First-principles data

Q: What does r2SCAN+rVV10 give for cation-codoped polar orthorhombic HfO$_2$ containing Al (12.5% of cation sites) and W (6.25% of cation sites) (relaxed lattice parameters and positions (zero stress), one Hf$_{26}$Al$_4$W$_2$O$_{64}$ SQS, no configurational averaging)?
A: The mean Born effective charge on Al atoms is 3.45 e, the mean Born effective charge on Hf atoms is 5.19 e, the mean Born effective charge on W atoms is 6.60 e and the mean Born effective charge on O atoms is -2.53 e.